DFT results

single He atom inserted into amorphous W2N, in one cell, at the most stable site, with nearby atoms N 2.17, N 2.31, N 2.31, N 2.42, W 2.69, W 2.87, W 2.93, W 2.96, W 3.02, W 3.05, W 3.06, W 3.11 Å away / r²SCAN (remark: a learned potential made the glass) / Bader charge on He: -0.05 e / approximate V̄_He per atom: 2.3 Å^3 / largest displacement magnitude among host atoms (on N): 0.17 angstrom
OH-terminated m-ZrO2(-111) (4.5 bridging OH nm⁻²), surface Zr atom (bonded to 6 O, and to N of the adsorbate; 1.6 Å below the adsorbate-free surface's top heavy atom) beside intact adsorbed NH3, surface coverage 0.75 nm⁻² / r²SCAN ΔSCF on r²SCAN+rVV10 geometries (remark: its lab check passed, but had no case like this; its calibration, in a metal, may not carry over; a bond of the surface opens; less sure for a transition metal in a compound) / Zr 3d5/2 binding energy (referenced to the vacuum level of the adsorbate-free surface, calibrated to one measured line): 185.78 eV